Computed values

Ge1 Li2 Mn2 O5 in P21, #4
functional: DFT-r2SCAN
shear modulus μ: 34 GPa
elastic modulus: 90 GPa

N3 O6 Rh1 in R-3, #148
functional: r²SCANh
average volume per atom: 11 Å³/atom

Al1 In1 Ni2 O5 in Cm, #8
functional: r²SCAN+U
average volume per atom: 10 Å³/atom

C1 Cr2 Mg1 in P63/mmc, #194
functional: DFT-PBEsol
incompressibility: 133 GPa